Computed values

Within PBEsol on HSE06 geometries, Ag on Zn's site next to N on O's site in wurtzite ZnO [P63mc] (charge +2, spin 1, about Cs symmetry, nucleus: Zn with 3 O at 1.91 to 1.93 Å and 1 N at 2.05 Å, 2.05 Å from the atom with the most spin) is found to have a zinc-67 nuclear quadrupole coupling constant (NQCC) of 35.7 MHz and an integrated spin magnetization in the atom's Voronoi volume of 0.048 electrons.